{"compound": "hydroxylated monoclinic (-111) HfO2 with surface densities of 2.3 × 10¹⁴ cm⁻² terminal OH, 2.3 × 10¹⁴ cm⁻² bridging OH and 2.3 × 10¹⁴ cm⁻² H2O", "system": "C atom (in C5H7O2; bonded to 3 H and C; C-C 1.49 Å) of reacted acetylacetone (enol) (split into C5H7O2 (on Hf) and H (on O)), areal coverage of 0.76 per square nanometer", "method": "HSE06 ΔSCF on r2SCAN+rVV10 geometries", "remark": "not checked against measurements; other products may be lower", "C 1s core-level shift with respect to C bound to 3 H and one C in gas-phase acetylacetone, 1.50 Å from its non-hydrogen neighbour [eV]": -1.33}
{"compound": "NbOI2-structured NbOI2 in the monolayer limit", "system": "biaxially strained by -1%, configuration with antiparallel metal shifts within the cell, polar-structure cell", "method": "r2SCAN+rVV10", "remark": "not checked against measurements", "energy difference ΔE (this structure minus the polar one) [meV per 8-atom cell]": 0.6}
{"compound": "XeF2 on the bare (111) surface of bixbyite Y2O3", "system": "coverage 0.52 per nm², reacted: split into Xe (on Y) and 2 × F (on Y), 2 Xe-F bonds opened", "method": "RPBE-D3//r2SCAN+rVV10", "remark": "not checked against measurements; other products may be lower", "reactive adsorption energy from the gas (negative if exothermic) [eV]": -3.94}
{"compound": "diamond cubic Si", "space_group": "Fd-3m", "system": "Au on Si's site next to interstitial vanadium (V, which isn't a vacancy), net spin 1 μB at charge +1 and 2 μB at charge 0", "method": "HSE06 hybrid DFT", "remark": "may be a broken-symmetry spin state; such energies were too low in their lab check", "Eem for electron capture at q = +1 (vertical, if radiative) [eV]": 0.79, "E_abs for electron photoemission to the conduction band from q = 0 (vertical) [eV]": 0.95, "vertical emission energy for radiative hole capture at charge state 0 [eV]": 0.19, "vertical photoionization energy for hole emission from charge state +1 [eV]": 0.35}
{"compound": "BPSG with an atomic ratio B:P:Si = 3:2:14 (modeled as Si28B6P4O75)", "system": "reaction P-O + H2S → P-SH + H-O of one molecule with one P-O bond, post-reaction structure for one representative 1.57 Å bond, target P linked to 4 O, leaving-group O linked to 1 P and 1 Si at 123° to that bond", "method": "r2SCAN+rVV10", "remark": "the glass is a bond-switching model", "net Bader charge of the phosphorus atom under attack [e]": 3.31, "Bader charge on the leaving O atom [e]": -1.47, "partial charge (Bader) on the molecule's S [e]": -0.36, "Bader charge on the transferred H atom [e]": 0.67}
{"compound": "a 6-atom Re cluster on bare TaC(100)", "system": "lowest heaped or upright form", "method": "r2SCAN+rVV10", "minimum Re-Re interatomic distance in the cluster [Å]": 2.44, "shortest distance to a surface C atom [Å]": 2.00, "overall charge state of the cluster from Bader charge analysis [e]": -0.32, "total Hirshfeld spin moment of the cluster [μB]": 1.0, "adhesion energy relative to the free cluster frozen in its supported geometry (positive = bound) [eV]": 19.07}
{"compound": "amorphous Al2O3 on monolayer MoS2", "system": "O atom (bonded to 2 Al at 1.70 to 1.71 Å with an angle of 111°; 0.0 Å from the defect's centre; 1.6 Å into the amorphous Al2O3 from the interface) at an O dangling bond (backed by two Al) (charge -1; 1.6 Å into the amorphous Al2O3 from the interface) in a stack", "method": "r2SCAN ΔSCF on HSE06+D3(BJ) geometries", "remark": "atoms' shifts narrowly missed their lab check; one small model of the interface", "O 1s binding energy shift with respect to the same atom without the defect [eV]": -4.25}
{"compound": "gas-phase dissociative electron attachment e⁻ + WHEt5 → WHEt4⁻ (rearranged) + C2H5", "method": "PBE0-D3(BJ)//ωB97X-D3(BJ)", "remark": "not checked against measurements; a ground state's spin is unsure", "minimum energy thermochemically required for the reaction at 0 K [eV]": 0.86}
{"compound": "amorphous phase of In-Ga-Zn-O with 2:3:1 cation stoichiometry", "system": "O atom (bonded to 1 In and 2 Ga at 1.83 to 2.16 Å), pristine, quenched model 7", "method": "r2SCAN meta-GGA", "remark": "such values missed their lab check; a learned potential made the glass", "¹⁷O quadrupolar coupling constant C_Q [MHz]": 5.63, "ηQ": 0.25}
{"compound": "Ta interstitial in a-Al2O3", "system": "+4 charge state, Fermi level at the middle of the gap, averaged over supercells using the most stable site in each", "method": "DD-PBE0 on r2SCAN geometries", "remark": "not checked against measurements; a learned potential made the glass", "insertion energy relative to an isolated Ta atom [eV]": -7.72}
{"compound": "amorphous In-Ga-Zn oxide (In:Ga:Zn = 1:2:1)", "system": "Ga atom (bonded to 4 O; to 5 O without the defect; 3.40 Å from the defect) at interstitial H (charge -1; as H on metal; nearest metals In at 1.7 Å, Ga at 1.8 Å, Ga at 2.5 Å, Zn at 3.1 Å and Ga at 3.4 Å)", "method": "r2SCAN meta-GGA", "remark": "not checked against measurements; a learned potential made the glass; usually not the lowest form at this charge; includes a lasting rearrangement of the glass; without the cell's charged background, about 0.2 eV higher per unit of positive charge; with the core hole its sign may differ", "initial-state contribution to the Ga 1s binding energy shift from the average over Ga atoms in the defect-free film [eV]": 0.39, "initial-state Ga 1s core-level shift (CLS) from the same atom's binding energy in the pristine structure [eV]": 0.18}
{"compound": "a-GaZnO (Ga:Zn = 1:5)", "system": "O atom (bonded to 4 Zn; 3.57 Å from the defect) at interstitial H (charge +1; as a hydroxyl; nearest metals Zn at 2.4 Å, Zn at 2.5 Å, Zn at 2.6 Å, Zn at 2.6 Å and Ga at 2.8 Å)", "method": "r2SCAN meta-GGA", "remark": "not checked against measurements; a learned potential made the glass; without the cell's charged background, about 0.2 eV higher per unit of positive charge; with the core hole its sign may differ", "initial-state contribution to the O 1s binding energy shift from the average over O atoms in the defect-free film [eV]": 0.52, "initial-state O 1s core-level shift (CLS) from the same atom's binding energy in the pristine structure [eV]": -0.02}